At the r²SCAN+rVV10 level, α-Al2O3 (0001), hydroxylated to 15.3 bridging OH per nm², with 2.9 HF adsorbed per nm² (1.37 nm² cell) (remark: a rebuilt layer, which a real surface needn't reach; from a provisional projection) shows a mean ICOHP for H-O pairs where the added H binds to 1 O of -9.29 eV and an ICOBI-derived mean bond order of H–O bonds formed by added H having 1 O in the first coordination shell of 0.77. According to ωB97M-V//ωB97X-D3(BJ), the gas-phase dissociative electron attachment e⁻ + SiF2(NMe2) → SiF2 + NMe2⁻ (remark: not checked against measurements) has a 0 K thermochemical limit for the reaction of 1.39 eV. At the LC-ωPBE-D3(BJ)/SMD//B3LYP-D4 level, the aqueous cleavage of the Ga-N bond of [Ga(OH)3-NH2]⁻ (a cluster model of GaN in an alkali) by HF with H3O⁺ (3 further explicit waters, etchant at 1 mol/L, its parts already together, a path on which the metal first binds the new group) (remark: this method missed its lab check; the change with temperature is unreliable; the metal has fewer neighbors than in many solids, so may react far more easily than its film; the metal may hold too few waters; ωB97M-V's barriers on metals are below measured ones) shows a log10 of the Eyring rate constant per bond (s⁻¹) at 80 °C and 1 M preassociated etchant of 7.2. At the r²SCAN-D4//PBE0-D3(BJ) level, the gas-phase reaction RhCl3 → RhCl2 + Cl (remark: not checked against measurements; a ground state's spin is unsure) shows a bond dissociation enthalpy, ΔH_298 of 231.6 kJ/mol. At the rev-vdW-DF2//r²SCAN+rVV10 level, the reaction 1/2 H2(g) → H(surface) on H-covered Si(111) at 3.9 H atoms/nm², starting from the clean (2×2) reconstruction with adatoms and rest atoms (1.53 nm² cell) (remark: r2SCAN+rVV10 missed its lab check on metals) shows a mean energy of reaction for building up this coverage from zero of -0.76 eV and an incremental reaction energy, averaged from 2.6 per nm² up to this coverage of -0.52 eV. At the r²SCAN-D4//ωB97X-D3(BJ) level, the gas-phase dissociative ionization e⁻ + In(NCO)3 → In(NCO)2 + NCO⁺ + 2 e⁻ (remark: not checked against measurements) shows a 0 K thermochemical limit for the reaction of 15.03 eV. According to DFT-r2SCAN, a Ga atom (bonded to 4 O; to 6 O without the defect; 2.22 Å from the defect) at an O vacancy (charge 0; the missing O was bonded to 2 In, 1 Ga and 1 Zn; nearest metals In at 1.8 Å, In at 1.9 Å, Ga at 2.2 Å, Zn at 2.5 Å and Ga at 3.6 Å) in a-InGaZnO (In:Ga:Zn = 1:3:2) (remark: such values missed their lab check; a learned potential made the glass) has a ⁷¹Ga quadrupole coupling constant (C_Q) of 27.0 MHz and an electric field gradient asymmetry parameter of 0.03. At the HISS level, interstitial O in amorphous In-Ga-Zn oxide (In:Ga:Zn = 1:3:6) (at a site where it rests at charge 0 as a peroxide ion, with O bonded to Ga at 2.25 Å, In at 2.27 Å, and O bonded to Ga at 1.92 Å, Zn at 2.03 Å, Zn at 2.27 Å) (remark: a learned potential made the glass; not checked against measurements, and a related check on crystals missed; a single hole may be bound too weakly; one site in one model) shows an effective Hubbard correlation energy U of the defect of -0.91 eV. At the LAK ΔSCF on r²SCAN geometries level, an O atom (neighbours Ga at 1.83 Å (which has 4 O), In at 2.10 Å (6 O), In at 2.20 Å (6 O)) in a-InGaZnO (In:Ga:Zn = 3:2:1) (defect-free, quenched sample 2) (remark: not checked against measurements; a learned potential made the glass) shows a ΔBE(O 1s) relative to the O mean in the defect-free film of -0.29 eV. According to r²SCAN ΔSCF on r²SCAN+rVV10 geometries, an N atom (in CH3N; bonded to C, and to 3 Mo of the surface) of the adsorbed product of the step NMe2* → NMe* + CH3* (earlier: NMe2 is adsorbed alone) on bare Mo(110) (coverage 0.89 per nm²) (remark: not checked against measurements; the product may have lower forms) has a core-level N 1s binding-energy shift (relative to N bonded to H and 2 C in gaseous HNMe2, after adding the adsorbate-free surface's work function) of -2.93 eV, an initial-state part of the N 1s shift (relative to N bonded to H and 2 C in gaseous HNMe2, after adding the adsorbate-free surface's work function) of 1.51 eV and a final-state (screening) part of the N 1s shift (relative to N bonded to H and 2 C in gaseous HNMe2, after adding the adsorbate-free surface's work function) of -4.44 eV. According to HSE06 on r²SCAN geometries, a Ga atom (bonded to 4 O at 1.81 to 1.88 Å) in amorphous Ga-Zn mixed oxide with a molar Ga-to-Zn ratio of 5:1 (defect-free, quenched sample 2) (remark: such values missed their lab check; a learned potential made the glass) has a ⁷¹Ga quadrupole coupling constant (C_Q) of -17.2 MHz. At the optB88-vdW//rev-vdW-DF2 level, the reaction Ru(cymene)(chd)* → Ru(cyclo[CH2CHCHCHCHCH])(cymene)* + H* on Ru(0001) precovered with 10.1 H per nm² (1.59 nm² cell, chd: 1,3-cyclohexadiene, cymene: p-cymene) (remark: the same calculation in rev-vdW-DF2 missed its lab check on clean surfaces' barriers; the search may have missed a lower arrangement of the layer; any barrier to entering the layer is left out) shows a TS energy vs. gas-phase reactant of -0.78 eV.